With r2SCAN+rVV10, we obtain for monoclinic Na2Sr5Cl12 in C2/m a m_e* of 0.47 mₑ.

With r2SCAN+U+rVV10, we obtain for triclinic PbCrSn2Cl8 in P-1 a m_e* of 10.00 mₑ.